Calculations on Cs2U3RuO12 in #166 with r²SCAN yield a modulus of the Ru atomic spin moment with SO coupling of 1.05 Bohr magnetons.
With r²SCAN, we obtain for TiCuSi in Pnma (remark: metallic, and in good metals electrons carry most of the heat) an electronic contribution to the thermal conductivity at 300 K (Wiedemann–Franz law) of 17 W m-1 K-1, a B/G of 1.92, a longitudinal speed of sound of 6.94 km/s, a transverse sound velocity of 3.85 km/s, a mean acoustic wave velocity of 4.29 km/s, a Debye temperature θ_D of 535 K and a κ_L,min of 1.4 W m-1 K-1.
With r²SCAN, we obtain for TbAl3(BO3)4 in #155 a bulk modulus K of 206 GPa.
With r²SCAN, we obtain for CaY3Mn4Si4 in #99 a magnetization M of 0.0 μ_B/atom.
With r²SCAN, we obtain for Sc4Ag3Ga in #166 an imaginary part of the interband dielectric function at 3 eV of 8.1 and an imaginary part of the interband dielectric function at 5 eV of 7.3.
With r2SCAN+rVV10, we obtain for Cs2BeHfS4 in #70 a valence-band separation E_v1 − E_v2 of 0.00 eV.
With r²SCAN, we obtain for CoPt2Cu in #166 a modulus of the Co atomic spin moment with SO coupling of 2.10 Bohr magnetons, a modulus of the Pt atomic spin moment with SO coupling of 0.19 Bohr magnetons and a net spin moment with SOC of 2.36 μB per formula unit.
Calculations on CaPd2Al10 in #63 with r²SCAN yield an imaginary part of the interband dielectric function at 3 eV of 16 and an imaginary part of the interband dielectric function at 5 eV of 5.1.
Calculations on EuIrSiN in #129 with r²SCAN yield a Fermi-level DOS including spin-orbit effects of 0.86 per eV per atom.
With r²SCAN, we obtain for TiCu6Zn6 in Immm a V/N of 13 Å3/atom.
When Na2Cu(SO4)2·2H2O (P21/c) is measured, the density is 2.913 g/cm³ (kröhnkite). Calculations on kröhnkite (Na2Cu(SO4)2·2H2O) with r²SCAN yield an E above hull of 0.0 meV/atom, a crystal binding energy relative to isolated atoms of 4.08 eV per atom and a calculated density of 2.94 g/cm³.
Calculations on BaBiO3 in #12 with r²SCAN yield a C_abs/V of a small sphere in water (400–700 nm) of 13 μm²/μm³ and a C_abs/V of a small sphere in water (700–1350 nm) of 12 μm²/μm³.